| crystal | space group | theory | volume [Å^3/atom] |
|---|---|---|---|
| VSn3S5Se3 | Pm | rVV10 | 24 |
| ordered RbLiMg₀.₅Zn₀.₅Se₂ | C222, orthorhombic | DFT-PBEsol | 25 |